[r²SCAN] SrLaCu3 (No. 63): free-carrier plasma energy without interband screening = 3.71 eV, lowest of the three principal unscreened plasma energies = 3.38 eV, lowest volume plasmon energy Ep = 10.86 eV, plasmonic figure of merit −ε′/ε″ at 633 nm = 1.1, solar absorptivity of the opaque material = 35 %, fraction of daylight transmitted by a 10-nm-thick film = 46 %
[r²SCAN] K3(S2O7)(HSO4) (No. 14): EFG tensor eigenvalue Vzz for H = 2.57 ×10²¹ V/m², hydrogen electric field gradient (EFG) asymmetry parameter = 0.19, abs(CQ) for H = 0.177 MHz, H NQR frequency ν_NQR (highest line) = 0.142 MHz
[HSE06] Na2Ni(AsO4)(CO3) (No. 11): maximum absolute local magnetic moment on Ni (atomic-sphere integration) = 1.14 μ_B, maximum absolute local magnetic moment on O (atomic-sphere integration) = 0.12 μ_B
[r2SCAN+rVV10] BaP2S6 (No. 15): electron DOS mass mde = 2.9 m₀, effective density of states for electrons at T = 300 K = 1.2e+20 per cm³, energy separation between the two lowest conduction bands = 0.02 eV, mh = 1.9 m₀, mh* (DOS) = 2.4 m₀, VB effective density of states at 300 K = 9.3e+19 per cm³